First-principles data

## clean rutile SnO2(110), surface Sn atom (bonded to 5 O, and to Cl of the adsorbate; 1.3 Å below the adsorbate-free surface's top heavy atom) beside reacted SiMe3Cl (split into C3H9Si (on O) and Cl (on Sn)), at a coverage of 0.78/nm²
r2SCAN+rVV10 results
remark: other products may be lower
smallest bonded Sn–O distance: 2.08 Å
maximum bond distance r_max(Sn–O): 2.11 Å
Sn–Cl bond length to the adsorbate: 2.37 Å